r²SCAN predicts that an O atom (bonded to 1 In and 3 Ga; 3.83 Å from the defect) at interstitial H (charge -1; as H on metal; nearest metals Ga at 1.5 Å, Ga at 2.5 Å, Ga at 2.7 Å, In at 2.9 Å and In at 3.2 Å) in amorphous In-Ga-Zn-O (In:Ga:Zn = 2:3:1) (remark: not checked against measurements; a learned potential made the glass; usually not the lowest form at this charge; without the cell's charged background, about 0.2 eV higher per unit of positive charge; with the core hole its sign may differ) has an initial-state O 1s binding energy relative to the average for oxygen in the defect-free film of 0.41 eV and an initial-state oxygen 1s core-electron binding energy minus that of the same atom without the defect of -0.04 eV. r²SCAN gives an O atom (bonded to 1 In, 1 Ga and 1 Zn; 2.80 Å from the defect) at interstitial H (charge -1; as H on metal; nearest metals In at 1.8 Å, In at 1.9 Å, Zn at 2.8 Å, Ga at 2.9 Å and Zn at 3.2 Å) in amorphous In-Ga-Zn-O (In:Ga:Zn = 5:1:3) (remark: not checked against measurements; a learned potential made the glass; usually not the lowest form at this charge; without the cell's charged background, about 0.2 eV higher per unit of positive charge; with the core hole its sign may differ) an initial-state O 1s binding energy relative to the average for oxygen in the defect-free film of -0.53 eV and an initial-state oxygen 1s core-electron binding energy minus that of the same atom without the defect of 0.15 eV. r²SCAN gives an O atom (bonded to 3 In and 1 Ga; 3.93 Å from the defect) at interstitial H (charge +1; as a hydroxyl; nearest metals In at 2.4 Å, In at 2.6 Å, Ga at 2.8 Å, In at 2.8 Å and In at 3.0 Å) in indium gallium oxide (amorphous, 3 In per 1 Ga) (remark: not checked against measurements; a learned potential made the glass; includes a lasting rearrangement of the glass; without the cell's charged background, about 0.2 eV higher per unit of positive charge; with the core hole its sign may differ) an initial-state O 1s binding energy relative to the average for oxygen in the defect-free film of 0.48 eV and an initial-state oxygen 1s core-electron binding energy minus that of the same atom without the defect of 0.12 eV. r²SCAN predicts that an O atom (bonded to 4 In; 2.65 Å from the defect) at an O vacancy with one H 4.3 Å away (charge -1; as H on metal; the missing O was bonded to 2 In and 1 Ga; the metals nearest to the vacant site are In at 1.8 Å, In at 2.0 Å, In at 2.2 Å, In at 2.3 Å and In at 3.8 Å) in indium gallium oxide (amorphous, 2 In per 1 Ga) (remark: not checked against measurements; a learned potential made the glass; it may ionize in a larger cell; metals trap two of the electrons, and in HSE06 such forms are almost never as stable as charge +1; without the cell's charged background, about 0.2 eV higher per unit of positive charge; with the core hole its sign may differ) has an initial-state O 1s binding energy relative to the average for oxygen in the defect-free film of -0.20 eV and an initial-state oxygen 1s core-electron binding energy minus that of the same atom without the defect of 0.28 eV.